Calculated properties

r²SCAN+rVV10 predicts that C17H13BrClNO (P-1) has a nearest neighbours (C–Br) of 1.91 Å.

r²SCAN+rVV10 predicts that NaAs₄O₆Br (Pnma) has a nearest neighbours (As–O) of 1.78 Å, a nearest neighbours (Na–O) of 2.47 Å and a nearest neighbours (Na–Br) of 3.06 Å.